{"formula": "Fe2Ni3PtRe4", "sg": "P4mm, #99", "case": "at the lattice parameters of Mn4Fe2PtNi3", "xc": "PBEsol", "density of electronic states g(E) within roughly 0.2 eV on either side of the Fermi level [states/eV per atom]": 1.061, "DOS spin polarization near EF [%]": 9.72, "maximum atom-resolved spin moment [Bohr magnetons]": 1.895}